compound; space group; case; method; remark; result
a shorted capacitor of polar (Pca21) HfO2 (001) between Mo(110) electrodes; -; 8 cation planes thick, bcc Mo strained to fit the film, abrupt single-domain model, polarization counted from cubic fluorite, with 1 O added for each outermost cation at its top interface, polarized toward the top interface; r2SCAN+rVV10; not checked against measurements; n-type Schottky barrier shift at the top interface with respect to the stoichiometric case -0.47 eV
ordered Hf0.5Zr0.5O2; Pc, #7; C dopant on an O site neighboring an Y dopant on a Zr site, polar orthorhombic phase, alternating Hf and Zr (001) planes, +2 charge state, 4-fold coordinated O site, C1 symmetry; PBEsol at r2SCAN's lattice; -; mean C–O distance (defect C to 2 O neighbours) 1.388 Å
zinc blende gallium phosphide; F-43m, #216; Ir dopant on a Ga site, net magnetization 0 μB (q = 0), 1 μB (q = -1), metastable geometry for q = -1; r²SCAN; "the spin is unsure; such energies were too low in their lab check"; "Eem^vert (e⁻ capture, initial q = 0) 0.68 eV; vertical optical transition energy for electron ionization at q = -1 0.99 eV; vertical emission energy for radiative hole capture at charge state -1 0.86 eV; vertical photoionization energy for hole emission from charge state 0 1.17 eV"
near-interface Ge dangling bond with three Ge back-bonds at GeO2/Ge(001); -; 1.5 Å into the Ge from interface 2, total charge 0, reaction: Ge-H + H2O → Ge-OH + H2; r²SCAN; "one path at one site in one model; the products have a lower arrangement; only H's modes are counted; not checked against measurements"; "ZPE correction to the forward barrier (H) -0.175 eV; ZPE correction to the forward barrier (D) -0.124 eV; ΔE_ZPE,rev (H) -0.028 eV; zero-point energy correction to the reverse barrier for deuterium -0.020 eV; reaction ZPE change, products minus reactants, with ¹H -0.146 eV; reaction-energy shift from zero-point motion for ²H -0.104 eV"
amorphous In-Ga oxide (In:Ga = 1:5); -; O atom (neighbours Ga at 1.84 Å (which has 4 O), Ga at 1.87 Å (5 O), In at 2.39 Å (6 O)), defect-free, quenched sample 2, 1 eV broadening, energy scale calibrated to ZnO's measured peak; LAK with a full core hole on r2SCAN geometries; "such values missed their lab check; a learned potential made the glass"; "rising-edge energy at 0.25 Mb in the O K-edge absorption spectrum 532.16 eV; O K-edge absorption centroid position in the 528–548 eV window 538.36 eV; O K-edge XANES peak energy (peak 1 of 2) 534.1 eV; position of the 2nd of 2 oxygen K-edge absorption peaks 537.6 eV"
corundum (alumina); -; Mn dopant on an Al site, charge 0, spin 2, about C1 symmetry, nucleus: O with 3 Al at 1.83 to 1.95 Å and 1 Mn at 1.97 Å, 1.97 Å from the atom with the most spin; r2SCAN on HSE06 geometries; in a test radical the isotropic part was over 25% off the all-electron value; "a_iso(¹⁷O) -12.5 MHz; ¹⁷O anisotropic HFCC A_aniso (A∥ = A_iso + 2A_aniso) -1.46 MHz"
gas-phase dissociative electron attachment e⁻ + S(NHMe)(NEtMe) → S(NHMe) + NEtMe⁻; -; -; ωB97M-V//ωB97X-D3(BJ); not checked against measurements; 0 K thermochemical threshold energy 1.54 eV
Ge (Fd-3m) with Mg on 3.12% of the Ge sites (1.4×10²¹ cm⁻³); -; periodic array of neutral dopants, at the undoped r2SCAN lattice, no spin-orbit coupling, conduction band edge taken at L; HSE06 on r2SCAN geometries; "this method missed its lab check; the band edge that is followed isn't the host's outermost in this method"; calculated doped-minus-undoped band gap difference using the host-like band edges -0.241 eV
interstitial H near the interface of amorphous La2O3 on amorphous SiO2; -; 4.2 Å into the amorphous SiO2 from interface 1, bonded to 1 O at charge +1, bonded to 1 Si at charge -1, Fermi level at the VBM of amorphous La2O3, against H2 molecules; HISS; "one site in one model; its depth differs with its charge; not checked against measurements"; E_f (q = -1) 4.78 eV
α-SiO2 (quartz) (10-10) with 7.6 vicinal Si–OH per nm²; -; "etch step (*O)SiF3 + HF(g) → *OH + SiF4(g) (HF breaking the last Si-O back bond; once the site has reacted with 2 HF), computational cell spanning 1.31 nm² in the surface plane"; RPBE//r2SCAN+rVV10; r2SCAN+rVV10 missed its lab check on barriers; "activation energy Ea with respect to the adsorbed reactant state 1.49 eV; E(TS) − E(separated reactants) 1.22 eV; activation energy of the reverse reaction starting from the adsorbed products 1.59 eV"
gas-phase ligand exchange Rh(hfac)(CO)2 + SiH2Cl2 → RhCl(CO)2 + SiH2ClOC(CF3)(CHC(CF3)(O)); -; hfac: hexafluoroacetylacetonate; r2SCAN-D4//ωB97X-D3(BJ); "not checked against measurements; the saddle lies below the separated products; a lower saddle may exist"; H(TS) − H(separated reactants) at 298 K on the singlet (S = 0) surface 92.2 kJ mol⁻¹
rutile germanium dioxide; -; Ga dopant on a Ge site neighboring a Si dopant on a Ge site, charge -1, C2v symmetry, atom: the defect's Si, with 6 O as neighbours; HSE06 at r2SCAN's lattice; -; highest single-atom vibrational wavenumber with all other atoms frozen 582 cm^-1
CH3CH(CH3)OH* → CH3CH(CH3)O* + H* over Mo(110) carrying 1.1 PhMe/nm²; -; 1.75 nm² of surface per periodic cell; harmonic transition-state theory on r2SCAN+rVV10//rev-vdW-DF2; "the same calculation in rev-vdW-DF2 missed its lab check on clean surfaces' barriers; any barrier to entering the layer is left out; may be too fast, as any rise to the separated fragments isn't counted"; log10 of the reactive uptake coefficient at 300 °C, excluding site blocking by the layer 0.0
silicon carbide; F-43m, #216; under (110)[1-10] shear, all other stress components relaxed; r²SCAN; on a k-mesh that may miss the band edges; "calculated E_gap (shear strain = 17.5%) 0.31 eV; calculated E_gap (shear strain = 21%) 0.07 eV; calculated E_gap (shear strain = 24.5%) 0.00 eV; calculated E_gap (shear strain = 28%) 0.00 eV; calculated E_gap (shear strain = 31.5%) 0.00 eV; calculated E_gap (shear strain = 35%) 0.00 eV"
a-In-Zn-O (cation ratio In:Zn = 1:3); -; "Zn atom (neighbours O at 1.97, 2.00 and 2.06 Å; H at 1.63 Å; nearest metal Zn at 2.89 Å; 1.63 Å from the defect) at an O vacancy with one H 3.4 Å away (charge -1; as H on metal; the missing O was bonded to 4 Zn; the metals nearest to the vacant site are In at 1.8 Å, Zn at 1.9 Å, Zn at 1.9 Å, Zn at 2.7 Å and Zn at 3.1 Å)"; HSE06 on r2SCAN geometries; "such values missed their lab check; a learned potential made the glass; it may ionize in a larger cell; metals trap two of the electrons, and in HSE06 such forms are almost never as stable as charge +1; the sign means little, as η is near 1"; "⁶⁷Zn quadrupolar coupling constant C_Q -18.3 MHz; EFG tensor asymmetry 0.94"
amorphous InGaZnO4 cooled from the melt at 3 K/ps; -; "O atom (bonded to 2 In and 1 Ga; 3.15 Å from the defect) at an O vacancy (charge +2; the missing O was bonded to 3 Ga; nearest metals Ga at 1.6 Å, Ga at 2.1 Å, Ga at 2.7 Å, Ga at 2.7 Å and In at 3.2 Å)"; r²SCAN; "not checked against measurements; a learned potential made the glass; includes a lasting rearrangement of the glass; without the cell's charged background, about 0.2 eV higher per unit of positive charge; with the core hole its sign may differ"; "ΔEB(O 1s, initial state) with respect to the pristine-film O average -0.82 eV; initial-state oxygen 1s core-electron binding energy minus that of the same atom without the defect 0.04 eV"